Calculated properties

SnNi3S4 [P-43m] by LAK -> density of states within about 0.2 eV of the Fermi level 0.910 states/eV per atom
CuMnS2 [P6_3/mmc] by GGA-PBEsol -> density of states within about 0.2 eV of the Fermi level 0.374 states/eV per atom, spin polarisation near the Fermi level -47.04 %, largest spin moment on one atom 2.011 μB